Compound & Space group & Method & Result \\
\hline
orthorhombic Al$_{3}$BO$_{6}$ & Pmn2$_{1}$, no. 31 & r²SCAN+U & bulk modulus B 194 GPa \\
rhombohedral AsO$_{3}$Tl & R$\bar{3}$, no. 148 & DFT-r2SCAN & crystal density 6.46 g/cm^3; cohesive energy per atom 3.95 eV per atom \\
hexagonal Se$_{2}$TaTl & P$\bar{6}$m2, no. 187 & r²SCAN+rVV10 & volume per atom 24 Å3/atom \\
orthorhombic AlGdTe$_{4}$Zn & Pnma, no. 62 & r²SCAN+rVV10 & crystal density 5.52 g/cm^3; decomposition energy ΔE$_{d}$ (compound minus competing phases) 120 meV atom⁻¹; cohesive energy per atom 3.64 eV per atom \\
FeSe & Pnma & DFT-r2SCAN & transport spin polarization for the optimal current direction 63 %; maximum altermagnetic splitting ΔE$_{max}$ 0.57 eV; average altermagnetic (AM) splitting of opposite-spin bands 0.069 eV; energy of the lowest non-altermagnetic order relative to the lowest altermagnetic order 200.4 meV per magnetic atom \\
cubic ordered Ba$_{0.25}$Ca$_{0.75}$Se & Pm$\bar{3}$m, no. 221 & DFT-r2SCAN & first-step mass loss due to Se release 41.3 % \\
tetragonal BaCuMnO$_{5}$Y & P4/nmm, no. 129 & DFT-r2SCAN & calculated energy gap 0.0 eV \\
Ba2Co2O5 & Amm2 & r²SCAN+U & crystal density 5.93 g/cm^3 \\
rhombohedral C$_{2}$NbZr & R$\bar{3}$m, no. 166 & DFT-PBE & E$_{f}$ -0.7 eV per atom \\
cubic CaF$_{6}$Si & Fm$\bar{3}$m, no. 225 & DFT-PBE & volume per atom 16 Å3/atom \\
monoclinic AcITe & P2$_{1}$/c, no. 14 & DFT-HSE06 & calculated energy gap 2.6 eV \\
triclinic HfHg$_{2}$I$_{6}$ & P1, no. 1 & vdW-DF3-opt2 & calculated energy gap 1.6 eV \\
Sr4TeS3 & R-3m & r²SCAN+rVV10 & volume per atom 29 Å3/atom \\
monoclinic Sr$_{2}$CmTaO$_{6}$ & Pc, no. 7 & DFT-r2SCAN & volume per atom 15 Å3/atom \\
KAlGe3O8 & P-3m1 & r²SCAN+rVV10 & E$_{f}$ -2.1 eV per atom \\
triclinic Cl$_{4}$Cs$_{4}$SeSn & P$\bar{1}$, no. 2 & r²SCAN+rVV10 & E$_{f}$ -1.9 eV per atom \\